Simulation summary

According to r²SCAN+rVV10, a full inhibitor layer of 1,3-dimethylimidazol-2-ylidene (bound by IMe + H* → C5H9N2*) on amorphous SiO2 surface with an OH density of 4.1 nm⁻² (surface cell area 1.45 nm², 0.7 molecules nm⁻²) (remark: one more molecule would fit; one patch of a glass that a learned potential made; the slab has a lower form) has a fraction of the surface covered by the molecules' van der Waals spheres of 0.25, a diameter of the widest opening of 9.8 Å and a mean height of the molecules' top atoms above the surface of 2.6 Å. At the r²SCAN+rVV10 level, an inhibitor layer of trimethylamine (bound by NMe3 → C3H8N* + ½ H2) on pristine W(110) (surface cell area 1.48 nm², 0.7 molecules nm⁻²) shows a fraction of the surface covered by the molecules' van der Waals spheres of 0.19, a diameter of the widest opening of 8.5 Å and a mean height of the molecules' top atoms above the surface of 4.1 Å. At the r²SCAN+rVV10 level, an inhibitor layer of (tert-butyl)(dimethylamino)dimethylsilane (bound by SiMe2(tBu)(NMe2) + H* → SiC6H15* + C2H7N) on amorphous Al2O3 surface with an OH density of 7.2 nm⁻² (surface cell area 1.11 nm², 0.9 molecules nm⁻²) (remark: one patch of a glass that a learned potential made; the slab has a lower form; this layer may not form) shows a fraction of the surface covered by the molecules' van der Waals spheres of 0.37, a diameter of the widest opening of 7.0 Å and a mean height of the molecules' top atoms above the surface of 4.0 Å. At the r²SCAN+rVV10 level, an inhibitor layer of butylamine (bound by BuNH2 → C4H10N* + ½ H2) on clean (100)-oriented TiN surface (surface cell area 1.78 nm², 0.6 molecules nm⁻²) shows a fraction of the surface covered by the molecules' van der Waals spheres of 0.17, a diameter of the widest opening of 11.4 Å and a mean height of the molecules' top atoms above the surface of 4.6 Å.